## ZrO2 (polar orthorhombic Pca2₁) doped with Nd on 6.25% of the cation sublattice and charge-balanced by vacancies on 1.56% of O sites, (001) film, -2% biaxial strain, Zr30Nd2O63 SQS cell, single domain, axis 1 = long axis, axis 3 ∥ P (fluorite reference)
r2SCAN results
remark: not checked against measurements
elastic modulus C11: 395 GPa
elastic modulus C22: 363 GPa
elastic modulus C33: 388 GPa
elastic modulus C23: 137 GPa
elastic modulus C13: 127 GPa
elastic modulus C12: 173 GPa

## (Ca, Ti)-codoped w-GaN with Ca on 8.33% and Ti on 8.33% of cation sites, (0001) film, ε_xx = ε_yy = 0%, single SQS cell (Ga40Ca4Ti4N48), single ferroelectric domain
r2SCAN results
remark: not checked against measurements
elastic modulus C11: 302 GPa
elastic modulus C12: 130 GPa
elastic modulus C13: 104 GPa
elastic modulus C33: 303 GPa
elastic modulus C44: 81 GPa

## Pca2₁ ZrO2 with Al on 3.12% and V on 3.12% of the cation sites, σ = 0, Zr30AlVO64 SQS (one configuration), monodomain, direction 1 = longest axis, direction 3 = +P defined from the fluorite structure
PBEsol results
remark: not checked against measurements
elastic modulus C11: 306 GPa
elastic modulus C22: 356 GPa
elastic modulus C33: 360 GPa
elastic modulus C23: 122 GPa
elastic modulus C13: 98 GPa
elastic modulus C12: 121 GPa

## Hf0.75Zr0.25O2 (polar orthorhombic Pca2₁) doped with Mg on 6.25% of the cation sublattice and charge-balanced by vacancies on 3.12% of O sites, σ = 0, Hf23Zr7Mg2O62 SQS (one configuration), monodomain, direction 1 = longest axis, direction 3 = +P defined from the fluorite structure
r²SCAN+rVV10 results
remark: not checked against measurements
elastic modulus C11: 366 GPa
elastic modulus C22: 390 GPa
elastic modulus C33: 399 GPa
elastic modulus C23: 132 GPa
elastic modulus C13: 112 GPa
elastic modulus C12: 146 GPa

## (Mg, Sn)-codoped w-GaN with Mg on 12.5% and Sn on 12.5% of cation sites, zero stress, single Ga36Mg6Sn6N48 SQS, monodomain state
r²SCAN+rVV10 results
remark: not checked against measurements
elastic modulus C11: 318 GPa
elastic modulus C12: 126 GPa
elastic modulus C13: 96 GPa
elastic modulus C33: 330 GPa
elastic modulus C44: 84 GPa